Crystal, Symmetry, Case, Method, Remark, Result
clean Mo(110) surface, -, "Mo(CO)6 adsorbed on a full inhibitor layer of butylamine (bound by BuNH2 → C4H10N* + ½ H2; 5.9 per nm²), less one molecule per cell,, 1.54 nm² cell", transition-state theory on r²SCAN+rVV10, not checked against measurements; it binds more strongly between the inhibitors; its electronic state is in doubt; with estimated vibrations, Arrhenius activation energy for molecular desorption (250 °C) 0.42 eV; log10 of the frequency factor for molecular desorption in s⁻¹ at 250 °C 16.4; log10(k_des/s⁻¹) for molecular desorption at 150 °C 11.4; log10(k_des/s⁻¹) for molecular desorption at 250 °C 12.4; log10(k_des/s⁻¹) for molecular desorption at 350 °C 13.0
N(CH3)2 detachment step on Al–Ir-terminated IrAl(110) (Al(N(CH3)2)2(acac)* → Al(N(CH3)2)(acac)* + N(CH3)2*), -, acac: acetylacetonate, RPBE//rev-vdW-DF2, -, apparent activation energy relative to the gas-phase reactant 0.94 eV
neutral loss of NH3 on electron ionization of gaseous ZrCl4(NH3) (products: ZrCl4⁺ + NH3 + 2 e⁻), -, -, PBE0-D3(BJ)//ωB97X-D3(BJ), not checked against measurements, thermochemical threshold at 0 K 12.04 eV
beta-Ga2O3, C2/m, "Ge on Ga's site next to a vacancy of Ga, charge -1, spin 1/2, on the Ga site with 4 O at a mean 1.84 Å and the Ga site with 4 O at a mean 1.84 Å, about Cs symmetry, nucleus: Ga with 4 O at 1.83 to 1.87 Å, 4.14 Å from the atom with the most spin, mean of 2 alike", PBEsol on HSE06 geometries, "this charge is never the stable one; the sign means little, as η is near 1", ⁶⁹Ga quadrupolar coupling constant C_Q 15.3 MHz
a-InGaZnO (In:Ga:Zn = 3:1:1), -, hydroxyl's O at an O vacancy holding two H (charge +2), r²SCAN ΔSCF, a learned potential made the glass, "O 1s binding energy shift scatter (1σ, 4 sites) 0.64 eV"
reaction [Hf(OH)4(H2O)2] + HNO2 ⇌ [Hf(NO2)(OH)3(H2O)2] + H2O in aqueous solution, -, "ligand, in any protonation state: nitrite", PBE0-D3(BJ)/SMD//B3LYP-D4 with no outer waters, "not checked against measurements, and ωB97M-V/SMD's mean absolute error on binding constants is 8.1 log units", log K at 25 °C 5.8
CH3C(C)CH3_ads → CH3C(C)CH2_ads + H_ads on aluminum-terminated Al3Ti(110), -, -, harmonic transition-state theory on optB88-vdW//rev-vdW-DF2, the same calculation in rev-vdW-DF2 missed its lab check on barriers, "lg(k_fwd/s⁻¹) at 200 °C 2.4; lg(k_fwd/s⁻¹) at 300 °C 4.3; lg(k_fwd/s⁻¹) at 400 °C 5.6; log₁₀(k_−1/s⁻¹), reverse step, per site with θ = 1 for each reacting adsorbate, T = 300 °C 6.6"
Si3Ge in the P-4m2 structure with 12.5% Bi occupancy of the Ge sublattice (1.5×10²¹ cm⁻³), -, "ordered alloy, periodic array of neutral dopants, at the undoped r2SCAN lattice, no spin-orbit coupling", r²SCAN, the same calculation in HSE06 missed its lab check, electron optical mass parallel to c for the rigid-band host at equal carrier concentration 0.491 m0; rigid-band optical mass m*_opt perpendicular to c of the undoped crystal at matched electron density 0.447 m0
F⁻-induced Ge–Si bond scission in the SiGe model cluster Ge(SiH3)F2-SiH3 in water, -, "3 further explicit waters, etchant at 1 mol/L, associative path", ωB97M-V/SMD//B3LYP-D4, this method missed its lab check, "G(Int3) − G(separated reactants) at 25 °C (Int3: bond cleaved, new group on the centre) 124.6 kJ/mol; free energy of the product complex with respect to the isolated reactants at 25 °C -31.1 kJ/mol"
gas-phase dissociative electron attachment e⁻ + Hf(MeCp)Me → HfMe⁻ + MeCp, -, -, PBE0-D3(BJ)//ωB97X-D3(BJ), not checked against measurements, thermochemical threshold at 0 K 4.10 eV
reaction Al(C2H5)(hfac)* → Al(C2H5)* + hfac* on Al-terminated θ-CuAl2(001), -, hfac: hexafluoroacetylacetonate, r²SCAN+rVV10//rev-vdW-DF2, this method puts whole depositions too far uphill; the surface itself rearranges, ΔE_r (each adsorbed species calculated separately) 0.50 eV
hexafluoroacetylacetone (enol) adsorbed on bare InP(110), -, "coverage 0.68 per nm², intact", r²SCAN+rVV10, -, "total Bader charge summed over the adsorbate atoms, net of nuclear charge -0.98 e; shift in the local vacuum level above the surface upon adsorption 0.40 eV"
the reaction AlH3(N(CH3)3)* → AlH3* + N(CH3)3* on Al-terminated γ-TiAl(110), -, -, rev-vdW-DF2, -, "transition-state Al–N bond length for the bond being broken 3.24 Å; imaginary frequency of the transition state (magnitude, rigid slab) 33 cm^-1; net Bader charge of the adsorbate at the transition state -1.28 e; ΔZPE‡ (forward) -0.08 eV"
amorphous Ga-Zn oxide (Ga:Zn = 1:2), -, "O atom (bonded to 1 Ga and 3 Zn at 1.83 to 2.07 Å), defect-free, quenched sample 1", r²SCAN, such values missed their lab check; a learned potential made the glass, ¹⁷O quadrupole coupling C_Q (eQV_zz/h) 1.54 MHz; quadrupole asymmetry parameter η 0.84
O3 adsorbed on Ru(0001) precovered with 2.5 acac per nm², -, "1.59 nm² cell, acac: acetylacetonate", r²SCAN+rVV10//rev-vdW-DF2, "the same calculation in rev-vdW-DF2 missed its lab check on clean surfaces; includes a transfer of charge that depends on the cell, and is probably overstated; an adsorbed state may be short-lived; only a state on top of the layer, and a chemisorbed one may have been missed; it may split as it lands", adsorption energy E_ads (negative = bound) -1.38 eV
ZrSi, "Cmcm, No. 63", 0.2 at.% excess Si, RPBE + dilute-defect thermodynamics, the same calculation in r2SCAN missed its lab check on diffusion in compounds, "Q_eff (Si vacancy, ∥ c, 300 °C), formation plus migration 4.25 eV; Arrhenius activation energy of D_c for the Zr antisite-vacancy pair at 300 °C, including defect formation and migration 12.14 eV; Q_2V,eff (∥ c, 300 °C), E_f,2V + E_m,2V 5.54 eV; E_a,eff for Si_i-mediated diffusion along [001] at 300 °C (formation + migration) 4.75 eV"
amorphous InGaZnO4 with a low mass density of 5.24 g cm⁻³, -, "O atom (bonded to 2 In and 2 Zn at 1.97 to 2.29 Å), defect-free, quenched sample 5", LAK on r²SCAN geometries, such values missed their lab check; a learned potential made the glass, ¹⁷O quadrupole coupling C_Q (eQV_zz/h) -1.77 MHz
formation of neutral [Ru(NO3)(OH)(H2O)4] and H⁺ from the [Ru(NO3)(H2O)5]⁺ cation in water, -, "ligand, in any protonation state: nitrate", r²SCAN-D4/SMD//B3LYP-D4 with 12 explicit outer waters, the same calculation in ωB97M-V/SMD missed its lab check; the method's mean absolute error on like measurements is 2.6 log units, acid ionization constant (pK_a) at 25 °C 6.7
clean W(110) surface, -, "bis(ethylcyclopentadienyl)ruthenium adsorbed on a full inhibitor layer of butanal (bound by butanal → C4H7O* + ½ H2; 4.0 per nm²), less one molecule per cell,, 1.48 nm² cell, gas at 10 Pa", transition-state theory on rev-vdW-DF2//r²SCAN+rVV10, not checked against measurements; with estimated vibrations, "log10 θ_mol,eq (fractional, non-reactive) at 250 °C -7.3"
gas-phase dissociative electron attachment e⁻ + acac → CH3C(O)CHCO⁻ + CH3, -, parent molecule: the neutral radical of the acetylacetonato ligand, r²SCAN-D4//ωB97X-D3(BJ), not checked against measurements, thermochemical threshold at 0 K 0.25 eV
4H-SiC, -, "Pd_i defect, in the growth that favours it most, with chemical potentials relative to the elements of -0.73 eV for Pd", r²SCAN with HSE06 band edges, a lower state may be missing; an unsure finite-size correction; not checked against measurements, E_form at the VBM (q = +4) 7.58 eV
CH2CCC adsorbed on Ni/Si-terminated NiSi(111) precovered with 13.0 Si per nm², -, 1.16 nm² cell, r²SCAN+rVV10//rev-vdW-DF2, the same calculation in rev-vdW-DF2 missed its lab check on clean surfaces; the surface itself rearranges, energy of formation from CH4(g) and H2(g) 6.81 eV; adsorption energy penalty vs. the clean surface (positive = weaker binding) 1.55 eV
α-Al2O3, -, "C_Al-V_O associate, charge +3, C1 symmetry, local vibrational mode: the highest of 3", r²SCAN, "its lab check passed, but had no case like this", "harmonic vibrational frequency 1478 cm^-1; harmonic frequency with ¹³C substituted for ¹²C at the defect C atom 1435 cm^-1; ω_harm (¹⁶O→¹⁸O, one O at 1.29 Å from defect C) 1466 cm^-1"
(100) surface of Si0.5Ge0.5 in the 2×1 reconstruction with one H at each end of every dimer, -, "etch step (*Ge)(*GeH)(*Si)SiH + HCl(g) → (*Ge)(*GeH)SiHCl + *SiH (HCl breaking the Si-Si back bond), at the Si that starts bonded to H at 1.49, Si at 2.36, Ge at 2.40 and Ge at 2.45 Å, whose 2.36 Å bond breaks, 1.22 nm² cell", HSE06-D3(BJ)//r²SCAN+rVV10, "its k-points omit Γ, so the gap may be too wide; one random arrangement of the alloy", "calculated E_g of the thin slab before reaction, surface states included 2.07 eV; pre-reaction highest occupied energy level of the slab with respect to vacuum -5.27 eV; LUMO level of the slab before the etch step (E_vac = 0) -3.20 eV; calculated electronic gap of the thin product slab (surface states included, no gas-phase products present) 2.17 eV; highest occupied orbital energy ε_HOMO of the slab relative to E_vac (post-step, any volatile product removed) -5.48 eV; lowest unoccupied energy level of the slab relative to vacuum after the reaction step and removal of any gaseous product -3.31 eV"
gas-phase reaction Hf(CH3)2Cp2 + Si(OH)(OSiH3)3 → Hf(OSi(OSiH3)3)(CH3)2Cp + CpH, -, second reactant: a molecular model of a lone silanol; surface modeled: silica, PW6B95-D3(BJ)//ωB97X-D3(BJ), not checked against measurements, enthalpy change of the reaction at 298 K -11.2 kJ/mol
amorphous InGaO_x (In/Ga = 1/1), -, "O atom (neighbours Ga at 1.88 Å (which has 5 O), In at 2.15 Å (5 O), In at 2.16 Å (5 O), In at 2.33 Å (7 O)), defect-free, quenched sample 1, 1 eV broadening, energy scale calibrated to ZnO's measured peak", r²SCAN with a full core hole, not checked against measurements; a learned potential made the glass, cross section at the 1st of 3 maxima in the O K-edge NEXAFS spectrum 1.11 Mb; σ_abs at O K-edge peak 2 of 3 0.80 Mb; oxygen K-edge X-ray absorption cross section at peak 3 of 3 0.57 Mb
a-InGaZnO (In:Ga:Zn = 1:1:2), -, "In atom (bonded to 6 O at 2.09 to 2.31 Å), defect-free, quenched sample 3", HSE06 on r²SCAN geometries, "such values missed their lab check, which had only other elements; a learned potential made the glass", ¹¹⁵In quadrupolar coupling constant C_Q -214 MHz
gaseous SnH3I, -, name: trihydridoiodotin, CCSD(T)//ωB97X-D3(BJ), "not checked against measurements; probably a little low, as the bonds to iodine come out too short", vertical detachment energy (VDE) of the anion 2.04 eV
dissociation of SiBr2I* into SiBr2* and I* on Si-terminated hexagonal MoSi2(10-11), -, -, harmonic transition-state theory on RPBE//rev-vdW-DF2, the surface itself rearranges, "lg(k_fwd/s⁻¹) at 200 °C 12.0; lg(k_fwd/s⁻¹) at 300 °C 12.2; lg(k_fwd/s⁻¹) at 400 °C 12.3; log₁₀(k_−1/s⁻¹), reverse step, per site with θ = 1 for each reacting adsorbate, T = 300 °C 5.3"
Si2ON2, "Cmc2_1, No. 36", Pt_i defect, DD-RSH-CAM, "a lower state may be missing; spin-orbit coupling matters here, and is left out; less sure for a partly filled d or f shell; the carriers may be the host's own; a charge may not be stable; the host's gap may be too wide; this method missed its lab check", (2-/4-) transition level above the valence band 7.64 eV; (2-/4-) transition level below the conduction band 0.47 eV
OH-terminated amorphous HfO2 (6.7 OH nm⁻²), -, "reaction O-H* + Hf(MeCp)2Me(OMe) → O-Hf(MeCp)2(OMe)* + CH4 (Hf(MeCp)2Me(OMe) = methoxo(methyl)bis(methylcyclopentadienyl)hafnium) at a full inhibitor layer of butylphosphonic acid (bound by BuPO3H2 + OH* → PC4H10O3* + H2O; 3.3 per nm²), less one molecule per cell,, 1.19 nm² cell, gas at 10 Pa", transition-state theory on r²SCAN+rVV10, not checked against measurements; an unconfirmed saddle; one patch of a glass that a learned potential made; with estimated vibrations, "Arrhenius activation energy of the reaction from the adsorbed state at 250 °C 0.89 eV; log10 of the prefactor of the reaction from the adsorbed state in s⁻¹ at 250 °C 11.4; lg(k/s⁻¹) for the reaction starting from the adsorbed state, 250 °C 2.9; lg of the reactive collision probability at the surface at 250 °C -4.8"
"OH/H-terminated AlN(10-10) (one OH on each top-layer Al, one H on each top-layer N)", -, "Cl atom (in Cl3Si; bonded to Si; one of 3 alike) of reacted SiCl4 (split into Cl3Si (on O) and Cl (with no bond to the surface)), coverage 1.08 per nm²", r²SCAN+rVV10, "the surface is metastable, as it has a lower form; other products may be lower", bond length d(Cl-Si) 2.02 Å; z coordinate relative to the highest non-hydrogen atom of the slab without adsorbate 2.5 Å